aqueous Ga(OH)F(H2O)-OGa(OH)2(H2O) + H3PO4 reaction (Ga–O cleavage, Ga2O3 cluster model), plus 3 explicit H2O, etchant conc. 1 M, route beginning with attachment of the incoming group to the metal by ωB97M-V/C-PCM//B3LYP-D4 (remark: this method missed its lab check; the change with temperature is unreliable; the metal has fewer neighbors than in many solids, so may react far more easily than its film; the metal may hold too few waters; ωB97M-V's barriers on metals are below measured ones; forms with a further bridge, which can be much lower, were left out) → log₁₀(k_TST/s⁻¹) per bond (80 °C, [etchant] = 1 M) 4.5, log₁₀(k_TST/s⁻¹) per bond (160 °C, [etchant] = 1 M) 6.0
near-interface oxygen vacancy in a-HfO2/a-SiO2, 5.5 Å into the amorphous HfO2 from interface 1, total charge 0, reaction: the O vacancy + H2 → 2 H on its cations by RPBE (remark: one path at one site in one model; not checked against measurements) → forward activation energy 0.06 eV, back-reaction barrier, Eb,rev 2.09 eV, energy change of the reaction (products minus reactants) -2.03 eV
a-InGaZnO (In:Ga:Zn = 1:1:2), O atom (bonded to 3 In and 1 Zn; 3.08 Å from the defect) at an O vacancy holding one H (charge -1; as H on metal; the missing O was bonded to 1 In and 2 Zn; nearest metals Zn at 1.9 Å, Zn at 2.3 Å, Zn at 2.9 Å, In at 2.9 Å and Zn at 3.3 Å) by HSE06 on r²SCAN geometries (remark: such values missed their lab check; a learned potential made the glass; it may ionize in a larger cell; metals trap two of the electrons, and in HSE06 such forms are almost never as stable as charge +1; includes a lasting rearrangement of the glass) → C_Q (e²qQ/h) of ¹⁷O -2.54 MHz
amorphous-phase In2O3, O atom (neighbours In at 2.08 Å (which has 5 O), In at 2.28 Å (6 O), In at 2.32 Å (6 O), In at 2.52 Å (6 O)), melt-quench model no. 2, without defects, 1 eV smearing, energy calibration from the experimental ZnO peak position by r²SCAN with a full core hole (remark: such values missed their lab check; a learned potential made the glass) → O K-edge absorption onset at a cross section of 0.25 Mb 530.88 eV, spectral centroid Ec of the oxygen K-edge absorption in the range 528 to 548 eV 537.72 eV, energy of the sole O K-edge XANES peak 534.5 eV
reaction Rh(C2H4)2Cp(g) + AlI3(g) + 1/2 H2(g) → RhAl(s) + CpH(g) + 2 C2H4(g) + 3/2 I2(g) by CCSD(T) with measured sublimation enthalpies and rev-vdW-DF2's formation energy of the solid → ΔH_298K for the reaction 1.21 eV
AlMe2Cl adsorbed on fluorinated monoclinic ZrO2(-111), with 18.0 F per nm², coverage 0.75 per nm², intact by r²SCAN+rVV10 (remark: the surface is metastable, as it has a lower form; at best metastable, as a reacted form is lower in r2SCAN+rVV10; a bond of the surface opens) → energy cost of deforming the surface to its adsorbed geometry 1.00 eV, adsorbate deformation energy 0.60 eV, interaction term of the adsorption energy, with adsorbate and surface in their deformed geometries -3.05 eV, dispersion component of the adsorption energy from the nonlocal correlation functional -0.41 eV
4H-SiC with SiO2 films on its polar faces (model 4), O atom (bonded to 1 H at 1.00 Å and 2 Si at 1.75 to 1.78 Å; bonded to the added H; 0.9 Å into the amorphous SiO2 from the interface at the Si face (0001) of 4H-SiC) at a regular C-C bond with added H (charge +1; 0.2 Å into the 4H-SiC from the interface at the Si face (0001) of 4H-SiC) in a stack by HSE06 ΔSCF (remark: atoms' shifts narrowly missed their lab check; one small model of the interface; the passivant doesn't stay bonded at the defect) → O 1s BE shift vs. the same atom without the defect 3.19 eV
amorphous InGaZnO4 with 6.9 OH groups/nm², surface O atom (bonded to 2 Ga, and to Zn of the adsorbate; 1.2 Å below the adsorbate-free surface's top heavy atom) beside the adsorbed product of the step O-ZnEt* + H2O → O-Zn(OH)* + C2H6 (earlier: ZnEt2 binds at O-H and loses Et as C2H6), θ = 0.86 nm⁻² by r²SCAN on r²SCAN+rVV10 geometries (remark: one small patch, and a learned potential made the glass; the surface is metastable, as it has a lower form; the product may have lower forms) → Bader atomic charge q(O) in the electronic ground state -1.30 e, Bader charge on O in the core-hole state, including the charge of the hole -0.78 e
wurtzite ZnO (P63mc), interstitial F, with the pure elements as reservoirs by rev-vdW-DF2 with HSE06 band edges (remark: a lower state may be missing; not checked against measurements) → defect formation energy at mid-gap 0.08 eV, most stable charge state with the Fermi level at midgap -1 e
beta-Ga2O3 (C2/m), Cu on Ga's site, charge 0, spin 1, on the Ga site with 6 O at a mean 2.00 Å, about Cs symmetry, nucleus: Ga with 6 O at 1.94 to 2.08 Å, 3.07 Å from the atom with the most spin, mean of 2 alike by PBEsol on HSE06 geometries → nuclear quadrupole coupling constant (NQCC) of gallium-69 10.5 MHz, Voronoi atomic spin population ρ -0.001 electrons
diffusion of the Si vacancy along the coincidence interface of tetragonal MoSi2(110) with bcc Ta(110), 3:7 surface unit cells, twist angle 24.7°, in-plane strain in Ta of 1.4% and -3.1% by RPBE (remark: the same calculation in r2SCAN missed its lab check; an idealized interface) → ΔE_seg (reference: same defect in bulk MoSi2, negative = segregation favored) -0.53 eV
reaction CHCHCHCCCHO* + O* → CCHCHCCCHO* + OH* on the Ir(211) surface by r²SCAN+rVV10//rev-vdW-DF2 (remark: the same calculation in rev-vdW-DF2 missed its lab check) → reaction barrier referenced to the separately adsorbed reactants 1.68 eV
diamond cubic Si (Fd-3m), Zn on Si's site next to interstitial C, charge -1, spin 1/2, about C2v symmetry, nucleus: Si with 1 Zn at 2.29 Å and 3 Si at 2.32 to 2.33 Å, 3.5 Å from the atom with the most spin, mean of 2 alike by r²SCAN on HSE06 geometries (remark: a lower, rearranged state exists) → Voronoi atomic spin population ρ 0.034 electrons
Sn-substituted Hf0.5Zr0.5O2 with the tetragonal P42/nmc structure and an Sn cation fraction of 6.25%, epitaxially strained to the (001) plane of the polar phase at -2% biaxial strain, in its own lowest-energy orientation, single Hf15Zr15Sn2O64 SQS by r2SCAN meta-GGA (remark: not checked against measurements; the tetragonal cell is distorted, and is tetragonal only on average) → minimum pseudocubic lattice parameter 4.946 Å, intermediate axis length of the pseudocubic unit cell 5.170 Å, pseudocubic long-axis length 5.286 Å
reaction Ru(acac)2(CO)2* → Ru(acac)(CO)2* + acac* on Al-terminated RuAl(100), acac: acetylacetonate by harmonic transition-state theory on RPBE//rev-vdW-DF2 → log10(kf/s⁻¹) at 200 °C 11.9, log10(kf/s⁻¹) at 300 °C 12.4, log10(kf/s⁻¹) at 400 °C 12.8, base-10 logarithm of the per-site reverse rate constant in s⁻¹ at 300 °C and unit coverages -9.4, log10 of the probability of reaction per surface impingement from the gas at 300 °C 0.0
gaseous Mg(NH2)2, name: diamidomagnesium by binary-encounter-Bethe (BEB) theory on Hartree-Fock orbitals with an ωB97M-V threshold (remark: not checked against measurements) → 70 eV total electron ionisation (EI) cross-section 8.54 Å², 100 eV total electron ionisation (EI) cross-section 8.17 Å², 200 eV total electron ionisation (EI) cross-section 6.35 Å², 500 eV total electron ionisation (EI) cross-section 3.67 Å², 1000 eV total electron ionisation (EI) cross-section 2.21 Å²